PET-OMat-S (machine-learned potential) predicts that Mg1 O4 Zn3 in R3m (uniaxial strain ∥ [1-100]: +3%) has an energy relative to the unstrained cell of 4.366 meV/atom and a uniaxial stress, positive in tension of 3.948 GPa.
PBE+D3(BJ) gives Cl8 Sc1 Ta1 in P2 ([010]–[100] shear strain: +4.5%) an energy relative to the unstrained cell of 1.713 meV/atom and a shear stress of 0.463 GPa.